Computed values

With r2SCAN, we obtain for a Sb_Ge center (site 1 of 2) in Al2Ge2O7 [P21/m] (1 of 8 replaced) an energy of substitution of 2.7 eV.
With HSE12, we obtain for the (10-10) face of LaZrPd2Sb2 [P-3m1] (7.9 Å thick film) (remark: doubtful: it includes the strain energy of another functional's geometry) a specific surface energy of 1.2 J/m².